Computed values

We ran PBEsol on the tetragonal Co2 Ir1 Pt1 (100) surface (space group P4/nmm, tetragonal) (7.4 Å film) and found that its net magnetic moment μ is 0.99 μB per atom.

When the (11-20) surface of RbNiInCl6 (space group P312) (6.3 Å film) is calculated with r²SCAN+rVV10, the net magnetic moment μ is 0.22 μB per atom.

When monoclinic Al2 Fe9 In10 (space group C2, monoclinic) is calculated with PBEsol, the net magnetic moment μ is 0.89 μB per atom.

When cubic Ag8 Ce1 In4 Y3 (space group Pm3̄m, cubic) is calculated with PBEsol, the net magnetic moment μ is 0.04 μB per atom.